DFT results

| Crystal | Symmetry | Functional | Result |
|---|---|---|---|
| Ta4In | C2/m | r2SCAN meta-GGA | first-neighbor distance r(Ta–Ta) 2.74 Å; first-neighbor distance r(In–In) 2.89 Å |
| O1 P1 Y1 Zn1 | P4/nmm | r2SCAN meta-GGA | closest Y–O contact distance 2.23 Å; closest Zn–P contact distance 2.46 Å |
| C6H10N2S2 | C2/c | r2SCAN+rVV10 | closest C–H contact distance 1.09 Å; closest C–N contact distance 1.33 Å; closest C–S contact distance 1.67 Å |
| As1 Ca1 Ir2 Si1 | P4/nmm | r2SCAN meta-GGA | closest Ir–Si contact distance 2.37 Å; closest Ir–As contact distance 2.45 Å; closest Ca–As contact distance 3.18 Å |
| Cr1 Ta1 W4 | P4/mmm | r2SCAN meta-GGA | closest W–Cr contact distance 2.67 Å; first-neighbor distance r(W–W) 2.72 Å; closest Ta–W contact distance 2.77 Å |
| Br1 Hg2 Na1 | Cmcm | r2SCAN+rVV10 | closest Na–Br contact distance 2.93 Å; first-neighbor distance r(Hg–Hg) 2.97 Å |
| Ag1 Fe4 Pd5 | P4/mmm | r2SCAN meta-GGA | closest Fe–Pd contact distance 2.63 Å; first-neighbor distance r(Ag–Ag) 2.74 Å |
| Ce2 I6 La1 | P-1 | r2SCAN+rVV10 | closest Ce–I contact distance 3.21 Å; closest La–I contact distance 3.21 Å |
| Ca2 Pd3 Si1 | R-3m | r2SCAN meta-GGA | closest Pd–Si contact distance 2.58 Å; closest Ca–Pd contact distance 2.95 Å |
| Ir1 O1 Ti3 | Cmcm | r2SCAN meta-GGA | closest Ti–O contact distance 2.11 Å; closest Ti–Ir contact distance 2.59 Å |
| C16H10O6 | P21/c | r2SCAN+rVV10 | closest H–O contact distance 0.99 Å; closest C–H contact distance 1.08 Å; closest C–O contact distance 1.22 Å; first-neighbor distance r(C–C) 1.38 Å |
| Ti4W2Al3C3 | C2/c | r2SCAN meta-GGA | closest W–C contact distance 2.06 Å; closest Ti–C contact distance 2.10 Å; closest W–Al contact distance 2.79 Å |
| Ce2UN4 | Pbam | r2SCAN meta-GGA | closest U–N contact distance 2.10 Å; closest Ce–N contact distance 2.38 Å |
| K2 O12 Pt1 Te3 | R-3m | r2SCAN meta-GGA | closest Te–O contact distance 1.89 Å; closest Pt–O contact distance 2.00 Å; closest K–O contact distance 2.92 Å |
| Cs1 Li2 Se4 Ta1 | Ama2 | r2SCAN+rVV10 | closest Ta–Se contact distance 2.37 Å; closest Li–Se contact distance 2.57 Å; closest Cs–Se contact distance 3.74 Å |
| Au2 Pd4 Y1 | I4/mmm | r2SCAN meta-GGA | first-neighbor distance r(Au–Au) 2.72 Å; first-neighbor distance r(Pd–Pd) 2.72 Å; closest Y–Pd contact distance 2.85 Å |
| C14H13Ag2NO5P2 | P-1 | r2SCAN+rVV10 | closest C–H contact distance 1.08 Å; closest C–N contact distance 1.15 Å; first-neighbor distance r(C–C) 1.39 Å; closest P–O contact distance 1.49 Å; closest Ag–N contact distance 2.23 Å; closest Ag–O contact distance 2.27 Å |
| Br8 Nb4 S9 | I4mm | r2SCAN+rVV10 | first-neighbor distance r(S–S) 2.05 Å; closest Nb–S contact distance 2.47 Å; closest Nb–Br contact distance 2.49 Å |
| C7H5Cl2NO | P-1 | r2SCAN+rVV10 | closest H–O contact distance 0.99 Å; closest C–H contact distance 1.08 Å; closest C–N contact distance 1.28 Å; first-neighbor distance r(C–C) 1.38 Å; closest C–Cl contact distance 1.73 Å |
| Ru1 Ta1 V1 W1 | F-43m | r2SCAN meta-GGA | closest Ta–W contact distance 2.70 Å; closest V–Ru contact distance 2.70 Å |
| Al4 Au1 Zn1 | P4/mmm | r2SCAN meta-GGA | closest Zn–Al contact distance 2.57 Å; closest Au–Al contact distance 2.59 Å |
| La2 Sc1 | P-62m | r2SCAN meta-GGA | closest La–Sc contact distance 3.42 Å |
| Mg2AtBr3 | P-3m1 | r2SCAN+rVV10 | closest Mg–Br contact distance 2.69 Å; closest Mg–At contact distance 2.96 Å |
| Ga3 La2 Ni4 | Cmce | r2SCAN meta-GGA | closest Ni–Ga contact distance 2.45 Å; closest La–Ni contact distance 2.70 Å |